Simulation summary

SrCaZn$_{2}$Si$_{2}$ (space group P-3m1, #164)
functional: DFT-LDA
formation energy: -0.50 eV/atom

rhombohedral MnNa3H6 (space group No. 148), -1.2% equibiaxial strain in (11-20)
functional: AM05
magnetic moment: 0.20 μB/atom